Calculated properties

| compound | space group | case | functional | remark | result | experiment |
|---|---|---|---|---|---|---|
| ZrSnS$_{2}$Te$_{2}$ | P3m1 | point defect Sn$_\text{Te}^{×}$ (next to 3 Sn), 24-atom cell, chemical potentials of the pure elements | PET-OMat-S (machine-learned potential) | doubtful: it includes the strain energy of another functional's geometry | formation enthalpy 0.00 eV | - |
| alpha-quartz GeO2 | P3121 | (0001) surface, 11.6 Å film | HSEsol | - | calculated lowest direct bandgap 5.326 eV | bulk GeO2 (hexagonal, quartz type, P3121): band gap 6.6 eV |
| AuSn$_{4}$ | C2/c | - | SCAN | - | density of states N(E) averaged over approximately E$_{F}$ ± 0.4 eV 0.388 states/eV per atom | - |
| WO$_{3}$ | P$\bar{4}$2$_{1}$m | point defect N$_\text{O}$ (next to 1 W), with 8.33% nitrogen | WC | - | total magnetic moment per cell 1 Bohr magnetons; largest atomic spin magnetic moment 0.575 Bohr magnetons | - |
| TaTi | Pm-3m | - | DFT (LDA) | - | V/N 16.3 Å³ per atom | - |
| Sn3GeO8 | Cmmm | neutral H interstitial, 24-atom cell | DFT-PBE | - | maximum host-atom displacement 0.289 Å | - |
| TiTaAl4 | Amm2 | (010) surface, 7.8 Å film | DFT-PBEsol | - | calculated E$_{g}$ 0.00 eV | - |
| MgZnO2 | P4/mmm | (110) surface, 6.3 Å film | DFT-PBEsol | - | ionisation energy 4.41 eV | - |
| Ga$_{5}$Al$_{2}$PAs$_{6}$ | Cm | point defect Si$_\text{Al}$ (site 2 of 2), 1 out of 6 | DFT-PBE | doubtful | substitution energy 1.69 eV | - |
| ZnIn2Se4 | I-4 | neutral In vacancy (site 1 of 2), 35-atom cell, from the pure elements | DFT-PBEsol | - | formation enthalpy 3.82 eV | - |
| α-GeTe(11$\bar{2}$0) slab | R3m | 8.3 Å thin film | DFT-PBEsol | - | surface energy γ 0.32 J m-2 | - |
| InGaAlAs$_{3}$(11$\bar{2}$0) slab | P3m1 | 6.2 Å thin film | DFT-PBE | - | ionisation energy 5.03 eV | - |